First-principles data

formula & case & theory & remark & ω_harm (intensity-weighted mean) [cm⁻¹] \\
\hline
α-cristobalite SiO2(101) surface with 4.9 single silanol groups per nm² & band of the bend of CH bonded to two C and Hf (mixed with the C-C stretch of CH bonded to two C and Hf; the highest in wavenumber of 7 such; 2 modes per cell) at the reacting site after the step O-H* + Hf(MeCp)2Me(OMe) → O-Hf(MeCp)Me(OMe)* + MeCpH, 1.6 nm² per periodic cell & rev-vdW-DF2 & such values missed their lab check in r2SCAN+rVV10; the product may have lower forms & 1392 \\